| compound | space group | system | theory | remark | top optical phonon [cm-1] |
|---|---|---|---|---|---|
| Sr2Bi2O7 | Imma | - | DFT (PBEsol) | without LO-TO splitting | 657 |
| Ta3Cu2 | I4/mmm | at 4 GPa | EAM (force field) | without LO-TO splitting | 208 |
| NbWTi2Si4 | Pmm2 | - | PET-MAD-S 1.6 (machine-learned potential) | without LO-TO splitting | 415 |
| WNbC2 | Pmm2 | - | MACE-MPA-0 (machine-learned potential) | without LO-TO splitting | 567 |
| AgHS | Aem2 | +1.5% biaxial strain in the (100) plane, other dimensions held | PET-OMat-S+D3(BJ) (machine-learned potential) | without LO-TO splitting | 2399 |
| Cs4Cu4Te3Se | Cm | -4.5% uniaxial strain along [100], other dimensions held | DFT (PBEsol) | without LO-TO splitting | 314 |
| Sc2TiSiC | P4/mmm | - | hybrid DFT (HSE06) | without LO-TO splitting | 644 |
| Ba3N2 | R-3c | - | DFT (PBEsol) | without LO-TO splitting | 348 |